Computed values

Q: What does PW6B95-D3(BJ)//ωB97X-D3(BJ) give for the gas-phase ligand exchange Mo(CH2CHCH2)Cp(CO)2 + Zn(C2H5)2 → Mo(C2H5)Cp(CO)2 + Zn(CH2CHCH2)(C2H5) (remark: not checked against measurements)?
A: The enthalpy change at 298 K from the separated reactants to the singlet activated complex of step 1 of 2 is 110.7 kJ mol⁻¹.